Computed values

When Br9Cu2MgRb3 (P-3m1) is calculated with r2SCAN+rVV10, the enthalpy of formation is -1.3 eV/atom. We ran DFT (r2SCAN) on Cu5Mg7Y (Imm2) and found that its enthalpy of formation is -0.1 eV/atom.